Computed values

formula & symmetry & theory & minimum pitch between two waveguides at 532 nm [nm] \\
\hline
tetragonal Ta$_2$SnO$_6$ & P4 & MPB, on r²SCAN with the gap of HSE06 & 741 \\